Computed values

Formula; Case; Functional; Remark; Result
β-Si3N4(0001) with surface densities of 6.0 nm⁻² for NH2 and 6.0 nm⁻² for NH; band of the Si-N stretch of NH bonded to Hf and Si (2 modes per cell) at the reacting site after the step N-H* + Hf(NEtMe)4 → N-Hf(NEtMe)3* + HNEtMe, 1.5 nm² surface cell; r2SCAN+rVV10; the product may have lower forms; "mean bond distance of the stretching bonds 1.704 angstrom; bond-projected interatomic force constant in Cartesian coordinates 20.8 eV/Å²; contrib. of named motion to band 17 %"
adsorbate-free Si(001)-(2x1); band of the Si-H stretch of SiH bonded to three Si (one mode per cell) at the reacting site after the step SbH3(g) → SbH2* + H* (at the two atoms of one dimer (bare Si and bare Si)), 2.4 nm² surface cell; rev-vdW-DF2; the product may have lower forms; mean bond distance of the stretching bonds 1.505 angstrom
α-cristobalite SiO2(101) with 4.9 single silanols per nm²; "band of the Hf-N stretch of N bonded to two C and Hf (mixed with the rock of CH3 bonded to N; one mode per cell) at the reacting site before the step O-Hf(C5H5)(NMe2)2* → O-HfH(C5H5)(NMe2)* + MeN=CH2 (earlier: HfCp(NMe2)3 binds at O-H and loses NMe2 as HNMe2), 1.6 nm² cell"; r2SCAN+rVV10; -; "mean bond distance of the stretching bonds 2.011 angstrom; bond-projected interatomic force constant in Cartesian coordinates 19.5 eV/Å²; contrib. of named motion to band 43 %"
hydroxylated α-Al2O3(0001) (15.3 bridging OH/nm²); band of the symmetric C-H stretch of CH3 bonded to O (3 modes per cell) at the reacting site after the step O-H* + Hf(OMe)4 → O-Hf(OMe)3* + MeOH, 1.4 nm² surface cell; r2SCAN+rVV10; the product may have lower forms; "mean bond distance of the stretching bonds 1.101 angstrom; bond-projected interatomic force constant in Cartesian coordinates 27.5 eV/Å²"
a-HfO2 surface at a coverage of 6.7 OH/nm²; "band of the O-H stretch of OH bonded to two Hf (the highest in wavenumber of 3 such; one mode per cell), 1.2 nm² surface cell"; PBEsol; one small patch, and a learned potential made the glass; mean bond distance of the stretching bonds 0.969 angstrom